Computed values

Within RPBE, N at a vacancy of Ni near Ni on Al's site in Ni2Al3 (space group P-3m1) (replacing one 1a Al atom) (remark: not checked against measurements) is found to have a formation energy relative to that of off-center N on Al's site, at the 1a Al site of -0.81 eV.